Q: What does LC-ωPBE-D3(BJ)/SMD//B3LYP-D4 give for the aqueous cleavage of the Si-Si bond of SiH2F-SiH3 (a cluster model of silicon) by OH⁻ (3 further explicit waters, etchant at 1 mol/L, associative path) (remark: this method missed its lab check; the change with temperature is unreliable; rough, as its top isn't a saddle)?
A: The log10 of the Eyring rate per bond in s⁻¹ (80 °C, 1 mol/L of etchant) is 6.7.

Task: estimate the r2SCAN-D4/SMD//B3LYP-D4 result for the aqueous cleavage of the Si-N bond of SiF2-NH in the ring SiF2NH(SiH2NH)3 (a cluster model of silicon nitride) by OH⁻ (3 further explicit waters, etchant at 1 mol/L, associative path) (remark: this method missed its lab check; the change with temperature is unreliable; ωB97M-V's Si-N barriers are far below those from measured etch rates).
Answer: log10 of the Eyring rate per bond in s⁻¹ (80 °C, 1 mol/L of etchant) 5.2

Task: estimate the ωB97M-V/C-PCM//B3LYP-D4 result for the oxidation of the Ge–Si bond in the SiGe cluster model GeH2(SiH3)-SiH3 by H2O2 in aqueous solution (1 further explicit water, etchant at 1 mol/L, multistep oxidation) (remark: this method missed its lab check; the change with temperature is unreliable; ωB97M-V's barriers for Ge and SiGe are far above those from measured etch rates).
Answer: log10 of the Eyring rate per bond in s⁻¹ (80 °C, 1 mol/L of etchant) -10.9

Task: estimate the ωB97M-V/C-PCM//B3LYP-D4 result for Sn-O scission by HBr(aq) in Sn(CH3)(OH)2-OSn(OH)2CH3 (Sn-oxo resist cluster model) (3 further explicit waters, etchant at 1 mol/L, its parts already together, a path on which the metal first binds the new group) (remark: this method missed its lab check; the change with temperature is unreliable; the metal has fewer neighbors than in many solids, so may react far more easily than its film; the metal may hold too few waters; ωB97M-V's barriers on metals are below measured ones; forms with a further bridge, which can be much lower, were left out).
Answer: log10 of the Eyring rate per bond in s⁻¹ (80 °C, 1 mol/L of preassociated etchant) 8.6

Task: estimate the ωB97M-V/C-PCM//B3LYP-D4 result for Si-Ge bond breaking by OH⁻(aq) in SiGe modeled as a SiF3-Ge(GeH3)3 cluster (3 further explicit waters, etchant at 1 mol/L, associative path) (remark: this method missed its lab check; the change with temperature is unreliable; rough, as its top isn't a saddle; ωB97M-V's barriers for Ge and SiGe are far above those from measured etch rates).
Answer: log10 of the Eyring rate per bond in s⁻¹ (80 °C, 1 mol/L of etchant) 4.5

Task: estimate the r2SCAN-D4/SMD//B3LYP-D4 result for peracetic-acid-mediated oxidation of the Ge-Ge bond of Ge(GeH3)(SiH3)(OH)-GeH3 (cluster model for SiGe) in water (3 further explicit waters, etchant at 1 mol/L, one-step oxidation) (remark: this method missed its lab check; another saddle is lower in this method; ωB97M-V's barriers for Ge and SiGe are far above those from measured etch rates).
Answer: log10 of the Eyring rate per bond in s⁻¹ (25 °C, 1 mol/L of etchant) -1.1

Q: What does PBE0-D3(BJ)/SMD//B3LYP-D4 give for the aqueous oxidation of the Si-H bond of Si(OSiH3)(SiH3)2-H (a cluster model of silicon's native oxide) by H2O2 with HCl (3 further explicit waters, etchant at 1 mol/L, its parts already together, multistep oxidation) (remark: this method missed its lab check; the change with temperature is unreliable)?
A: The log10 of the Eyring rate per bond in s⁻¹ (80 °C, 1 mol/L of preassociated etchant) is -4.3.

Task: estimate the ωB97M-V/C-PCM//B3LYP-D4 result for the aqueous oxidation of the Ge-Ge bond of Ge(OH)3-GeH3 (a cluster model of germanium) by H2O2 with HCl (3 further explicit waters, etchant at 1 mol/L, its parts already together, multistep oxidation) (remark: this method missed its lab check; the change with temperature is unreliable; a lower path may exist; ωB97M-V's barriers for Ge and SiGe are far above those from measured etch rates).
Answer: log10 of the Eyring rate per bond in s⁻¹ (80 °C, 1 mol/L of preassociated etchant) -3.7

Q: What does ωB97M-V/C-PCM//B3LYP-D4 give for the aqueous WO2(OH)-OWO2OH + F⁻ reaction (W–O cleavage, WO3 cluster model) (1 further explicit water, etchant at 1 mol/L, a path on which the metal first binds the new group) (remark: this method missed its lab check; the change with temperature is unreliable; rough, as its top isn't a saddle; the metal has fewer neighbors than in many solids, so may react far more easily than its film; the metal may hold too few waters; with so few waters the barrier may be far off; ωB97M-V's barriers on metals are below measured ones; forms with a further bridge, which can be much lower, were left out)?
A: The log10 of the Eyring rate per bond in s⁻¹ (80 °C, 1 mol/L of etchant) is 6.7.

Task: estimate the LC-ωPBE-D3(BJ)/SMD//B3LYP-D4 result for Al-N bond breaking by OH⁻(aq) in AlN modeled as an AlF2(H2O)-NHAl(OH)2(H2O) cluster (3 further explicit waters, etchant at 1 mol/L, hydrolysis) (remark: this method missed its lab check; the change with temperature is unreliable; the metal has fewer neighbors than in many solids, so may react far more easily than its film; the metal may hold too few waters; ωB97M-V's barriers on metals are below measured ones; forms with a further bridge, which can be much lower, were left out).
Answer: log10 of the Eyring rate per bond in s⁻¹ (80 °C, 1 mol/L of etchant) 6.8

Task: estimate the LC-ωPBE-D3(BJ)/SMD//B3LYP-D4 result for hydrolytic cleavage of the hafnium–oxygen bond of the HfO2 model compound Hf(OH)3-OHf(OH)3 by H2O in an aqueous medium (6 further explicit waters, in pure water, hydrolysis) (remark: this method missed its lab check; the change with temperature is unreliable; the metal has fewer neighbors than in many solids, so may react far more easily than its film; the metal may hold too few waters; ωB97M-V's barriers on metals are below measured ones; forms with a further bridge, which can be much lower, were left out).
Answer: log10 of the Eyring rate per bond in s⁻¹ (80 °C, in pure water) 4.8 and log10 of the Eyring rate per bond in s⁻¹ (160 °C, in pure water) 6.3

Task: estimate the DLPNO-CCSD(T)/CBS//B3LYP-D4 plus ωB97M-V/SMD solvation result for oxidation of the Si-H bond of Si(SiH3)F2-H by H2O2 in F⁻-containing aqueous solution, Si(SiH3)F2-H modelling Si (3 further explicit waters, etchant at 1 mol/L, its parts already together, multistep oxidation) (remark: this method missed its lab check; the change with temperature is unreliable).
Answer: log10 of the Eyring rate per bond in s⁻¹ (80 °C, 1 mol/L of preassociated etchant) 2.3

Q: What does LC-ωPBE-D3(BJ)/SMD//B3LYP-D4 give for the aqueous cleavage of the Ge-H bond of GeH2(GeH3)-H (a cluster model of germanium) by F⁻ with NH4⁺ (3 further explicit waters, etchant at 1 mol/L, its parts already together, direct path with no adduct) (remark: this method missed its lab check; the change with temperature is unreliable; ωB97M-V's barriers for Ge and SiGe are far above those from measured etch rates)?
A: The log10 of the Eyring rate per bond in s⁻¹ (80 °C, 1 mol/L of preassociated etchant) is -11.0.

Q: What does LC-ωPBE-D3(BJ)/SMD//B3LYP-D4 give for Ge–Si bond oxidation by aqueous H2O2/NH3 in the Ge(SiH3)(OH)2-SiH3 cluster model of SiGe (3 further explicit waters, etchant at 1 mol/L, its parts already together, multistep oxidation) (remark: this method missed its lab check; the change with temperature is unreliable; ωB97M-V's barriers for Ge and SiGe are far above those from measured etch rates)?
A: The log10 of the Eyring rate per bond in s⁻¹ (80 °C, 1 mol/L of preassociated etchant) is -0.5.

Q: What does ωB97M-V/C-PCM//B3LYP-D4 give for the aqueous cleavage of the Si-N bond of Si(SiH3)(NH2)2-NHSiH3 (a cluster model of silicon-rich nitride) by water (helped by H3PO4) (3 further explicit waters, etchant at 1 mol/L, associative path) (remark: this method missed its lab check; the change with temperature is unreliable; probably overstates the barrier, as another protonated group would leave first; another of the molecules may react from a side branch more easily; ωB97M-V's Si-N barriers are far below those from measured etch rates)?
A: The log10 of the Eyring rate per bond in s⁻¹ (80 °C, 1 mol/L of etchant) is 5.0.

Q: What does PBE0-D3(BJ)/SMD//B3LYP-D4 give for the Si-H bond of SiF3-H cleaved by HF with H3O⁺ in water (3 further explicit waters, etchant at 1 mol/L, its parts already together, associative path) (remark: this method missed its lab check; the change with temperature is unreliable)?
A: The log10 of the Eyring rate per bond in s⁻¹ (80 °C, 1 mol/L of preassociated etchant) is -0.4.